| crystal | symmetry | case | method | result |
|---|---|---|---|---|
| Al3As2Sb | P3m1 | +1% biaxial strain in the (0001) plane, other dimensions held | DFT-LDA | computed band gap E_g 0.37 eV |
| CuAu-I ordered InGaAs2 | P-4m2 | +1.6% biaxial strain in the (001) plane, other dimensions held | DFT-LDA | energy difference ΔE with respect to the unstrained lattice 5.541 meV per atom; mean in-plane stress (negative in compression) 2.157 GPa |
| vacancy-ordered double perovskite Cs2TeCl6 | #225 | -2.4% axial strain along [110] at fixed cross-section | HSE | computed direct band gap 3.692 eV |
| Pb3Se2Te | #12 | (001) in-plane biaxial strain of +1% | PET-OMat-S (machine-learned potential) | energy difference ΔE with respect to the unstrained lattice 1.309 meV per atom; mean in-plane stress (negative in compression) 0.641 GPa |